Relaxed structures from a DFT study of CH2CH2I adsorbed on Rh(111) precovered with 5.0 I per nm²

They can include metastable forms and reference structures, such as a clean host or a free molecule. Learned potentials proposed many of the starting structures, and made any amorphous part.

A slab (C2H4I6Rh64), relaxed in rev-vdW-DF2 with the first 32 atoms held:
76
Lattice="10.7803 0 0 -5.3901 9.336 0 0 0 25" pbc="T T F"
Rh 0 1.556 6
Rh 2.695 1.556 6
Rh 5.39 1.556 6
Rh 8.085 1.556 6
Rh -1.347 3.89 6
Rh 1.347 3.89 6
Rh 4.043 3.89 6
Rh 6.738 3.89 6
Rh -2.695 6.224 6
Rh 0 6.224 6
Rh 2.695 6.224 6
Rh 5.39 6.224 6
Rh -4.043 8.558 6
Rh -1.348 8.558 6
Rh 1.348 8.558 6
Rh 4.043 8.558 6
Rh 1.347 0.778 8.2
Rh 4.043 0.778 8.2
Rh 6.738 0.778 8.2
Rh 9.433 0.778 8.2
Rh 0 3.112 8.2
Rh 2.695 3.112 8.2
Rh 5.39 3.112 8.2
Rh 8.085 3.112 8.2
Rh -1.347 5.446 8.2
Rh 1.347 5.446 8.2
Rh 4.043 5.446 8.2
Rh 6.738 5.446 8.2
Rh -2.695 7.78 8.2
Rh 0 7.78 8.2
Rh 2.695 7.78 8.2
Rh 5.39 7.78 8.2
Rh 2.692 0.007 10.372
Rh 5.387 0.005 10.359
Rh 10.772 0 10.36
Rh -1.352 2.341 10.373
Rh 1.344 2.334 10.373
Rh 4.038 2.345 10.375
Rh 6.738 2.333 10.379
Rh 0.007 4.67 10.375
Rh 2.693 4.68 10.394
Rh 5.376 4.666 10.36
Rh 8.082 4.668 10.361
Rh -1.35 7.008 10.373
Rh 1.348 7.006 10.397
Rh 4.04 7.006 10.402
Rh 6.735 6.997 10.38
Rh 2.687 9.331 10.37
Rh 0.011 1.558 12.545
Rh 5.39 1.574 12.533
Rh 8.062 1.581 12.535
Rh -1.356 3.877 12.541
Rh 6.751 3.879 12.541
Rh 0.023 6.229 12.538
Rh -2.719 6.256 12.54
Rh -4.041 8.549 12.517
Rh 2.67 1.537 12.551
Rh 1.34 3.889 12.557
Rh 4.053 3.906 12.56
Rh 2.685 6.243 12.631
Rh 5.394 6.248 12.567
Rh 4.05 8.535 12.552
Rh -1.382 8.574 12.553
Rh 1.331 8.56 12.571
I 5.275 0.115 14.739
I 9.363 0.806 14.705
I 5.563 4.667 14.733
I -1.367 5.45 14.704
I 2.065 2.706 14.835
I 2.456 6.531 15.244
H -3.716 8.197 15.291
C -3.678 8.298 16.382
H 5.177 7.486 16.737
H -2.763 8.731 16.795
C 6.09 7.914 17.159
H 6.131 8.014 18.245

A slab (C2H4I6Rh64), relaxed in rev-vdW-DF2 with the first 32 atoms held:
76
Lattice="10.7803 0 0 -5.3901 9.336 0 0 0 25" pbc="T T F"
Rh 0 1.556 6
Rh 2.695 1.556 6
Rh 5.39 1.556 6
Rh 8.085 1.556 6
Rh -1.347 3.89 6
Rh 1.347 3.89 6
Rh 4.043 3.89 6
Rh 6.738 3.89 6
Rh -2.695 6.224 6
Rh 0 6.224 6
Rh 2.695 6.224 6
Rh 5.39 6.224 6
Rh -4.043 8.558 6
Rh -1.348 8.558 6
Rh 1.348 8.558 6
Rh 4.043 8.558 6
Rh 1.347 0.778 8.2
Rh 4.043 0.778 8.2
Rh 6.738 0.778 8.2
Rh 9.433 0.778 8.2
Rh 0 3.112 8.2
Rh 2.695 3.112 8.2
Rh 5.39 3.112 8.2
Rh 8.085 3.112 8.2
Rh -1.347 5.446 8.2
Rh 1.347 5.446 8.2
Rh 4.043 5.446 8.2
Rh 6.738 5.446 8.2
Rh -2.695 7.78 8.2
Rh 0 7.78 8.2
Rh 2.695 7.78 8.2
Rh 5.39 7.78 8.2
Rh 2.69 0.002 10.373
Rh 5.388 0 10.375
Rh 8.081 0 10.374
Rh 1.336 2.335 10.371
Rh 4.042 2.341 10.374
Rh 6.739 2.343 10.371
Rh 9.421 2.328 10.376
Rh -2.701 4.679 10.377
Rh 0.005 4.665 10.377
Rh 2.694 4.67 10.371
Rh 5.374 4.669 10.376
Rh -1.346 6.997 10.369
Rh 1.349 7.016 10.373
Rh 4.038 7.005 10.385
Rh 6.732 7.007 10.373
Rh -5.385 9.33 10.374
Rh 2.69 1.532 12.524
Rh 5.362 1.569 12.527
Rh -1.355 3.893 12.518
Rh 1.303 3.872 12.547
Rh -2.66 6.205 12.546
Rh 2.707 6.229 12.547
Rh 5.376 6.24 12.539
Rh 4.038 8.548 12.545
Rh -1.329 8.574 12.524
Rh -0.032 1.565 12.56
Rh 8.075 1.603 12.555
Rh 4.049 3.894 12.578
Rh 6.75 3.913 12.568
Rh 0.004 6.199 12.562
Rh 1.34 8.548 12.574
Rh -4.053 8.57 12.578
I 10.307 0.195 14.832
I 6.616 1.177 14.788
I 2.421 2.852 14.77
I 5.732 4.984 14.824
I 1.423 6.594 14.815
I -2.353 7.701 14.773
H -1.125 4.123 15.336
C -1.391 3.861 16.367
H 8.384 3.46 16.516
H 0.466 4.421 17.221
C -0.538 4.02 17.377
H -0.806 3.758 18.402

A slab (C2H4I6Rh64), relaxed in rev-vdW-DF2 with the first 32 atoms held:
76
Lattice="10.7803 0 0 -5.3901 9.336 0 0 0 25" pbc="T T F"
Rh 0 1.556 6
Rh 2.695 1.556 6
Rh 5.39 1.556 6
Rh 8.085 1.556 6
Rh -1.347 3.89 6
Rh 1.347 3.89 6
Rh 4.043 3.89 6
Rh 6.738 3.89 6
Rh -2.695 6.224 6
Rh 0 6.224 6
Rh 2.695 6.224 6
Rh 5.39 6.224 6
Rh -4.043 8.558 6
Rh -1.348 8.558 6
Rh 1.348 8.558 6
Rh 4.043 8.558 6
Rh 1.347 0.778 8.2
Rh 4.043 0.778 8.2
Rh 6.738 0.778 8.2
Rh 9.433 0.778 8.2
Rh 0 3.112 8.2
Rh 2.695 3.112 8.2
Rh 5.39 3.112 8.2
Rh 8.085 3.112 8.2
Rh -1.347 5.446 8.2
Rh 1.347 5.446 8.2
Rh 4.043 5.446 8.2
Rh 6.738 5.446 8.2
Rh -2.695 7.78 8.2
Rh 0 7.78 8.2
Rh 2.695 7.78 8.2
Rh 5.39 7.78 8.2
Rh 2.69 0.002 10.373
Rh 5.388 0 10.375
Rh 8.081 0 10.374
Rh 1.336 2.335 10.371
Rh 4.042 2.34 10.374
Rh 6.739 2.343 10.372
Rh 9.421 2.328 10.375
Rh -2.701 4.679 10.377
Rh 0.005 4.665 10.377
Rh 2.695 4.67 10.37
Rh 5.374 4.669 10.377
Rh -1.346 6.997 10.369
Rh 1.349 7.016 10.373
Rh 4.039 7.005 10.385
Rh 6.732 7.007 10.373
Rh -5.385 9.33 10.374
Rh 2.69 1.532 12.524
Rh 5.362 1.569 12.527
Rh -1.354 3.893 12.518
Rh 1.303 3.872 12.546
Rh -2.66 6.205 12.546
Rh 2.707 6.229 12.546
Rh 5.376 6.24 12.539
Rh 4.038 8.548 12.545
Rh -1.329 8.574 12.524
Rh -0.032 1.565 12.56
Rh 8.075 1.603 12.555
Rh 4.049 3.894 12.578
Rh 6.75 3.913 12.568
Rh 0.004 6.199 12.562
Rh 1.34 8.548 12.574
Rh -4.053 8.57 12.578
I 10.309 0.195 14.832
I 6.616 1.179 14.789
I 2.423 2.855 14.769
I 5.736 4.985 14.825
I 1.424 6.598 14.814
I -2.351 7.702 14.774
H -1.103 4.152 15.329
C -1.374 3.865 16.352
H 8.412 3.432 16.482
H 0.454 4.467 17.241
C -0.54 4.033 17.376
H -0.813 3.746 18.394

A slab (C2H4I6Rh64), relaxed in rev-vdW-DF2 with the first 32 atoms held:
76
Lattice="10.7803 0 0 -5.3901 9.336 0 0 0 25" pbc="T T F"
Rh 0 1.556 6
Rh 2.695 1.556 6
Rh 5.39 1.556 6
Rh 8.085 1.556 6
Rh -1.347 3.89 6
Rh 1.347 3.89 6
Rh 4.043 3.89 6
Rh 6.738 3.89 6
Rh -2.695 6.224 6
Rh 0 6.224 6
Rh 2.695 6.224 6
Rh 5.39 6.224 6
Rh -4.043 8.558 6
Rh -1.348 8.558 6
Rh 1.348 8.558 6
Rh 4.043 8.558 6
Rh 1.347 0.778 8.2
Rh 4.043 0.778 8.2
Rh 6.738 0.778 8.2
Rh 9.433 0.778 8.2
Rh 0 3.112 8.2
Rh 2.695 3.112 8.2
Rh 5.39 3.112 8.2
Rh 8.085 3.112 8.2
Rh -1.347 5.446 8.2
Rh 1.347 5.446 8.2
Rh 4.043 5.446 8.2
Rh 6.738 5.446 8.2
Rh -2.695 7.78 8.2
Rh 0 7.78 8.2
Rh 2.695 7.78 8.2
Rh 5.39 7.78 8.2
Rh 8.082 0.011 10.38
Rh -1.35 2.338 10.355
Rh 1.352 2.316 10.381
Rh 4.036 2.334 10.359
Rh 6.739 2.338 10.376
Rh -2.703 4.684 10.379
Rh -0.01 4.671 10.356
Rh 2.691 4.669 10.352
Rh 5.394 4.678 10.356
Rh -4.048 7.015 10.408
Rh -1.342 7.013 10.399
Rh 1.342 7.007 10.365
Rh 4.042 7 10.389
Rh -2.716 9.323 10.389
Rh -0.005 9.335 10.374
Rh 5.382 9.328 10.408
Rh 2.672 1.564 12.546
Rh 5.424 1.573 12.509
Rh 1.357 3.848 12.505
Rh -1.361 3.918 12.512
Rh 4.034 3.884 12.526
Rh 6.738 3.9 12.545
Rh 2.697 6.207 12.523
Rh 0.005 1.564 12.56
Rh 8.081 1.579 12.557
Rh -2.689 6.249 12.588
Rh -0.012 6.227 12.566
Rh 5.382 6.246 12.564
Rh -1.352 8.55 12.562
Rh 1.333 8.569 12.55
Rh 4.021 8.562 12.573
Rh -4.084 8.569 12.707
I 4.17 0.932 14.73
I -1.313 2.551 14.748
I 5.354 4.617 14.73
I 1.419 5.193 14.735
C -4.361 8.771 14.806
I 2.53 8.596 14.913
H 5.322 8.792 14.893
H 1.413 0.439 15.021
I -2.146 6.487 15.159
C -3.868 7.782 15.809
H 6.176 7.015 16.068
H -3.44 8.234 16.714
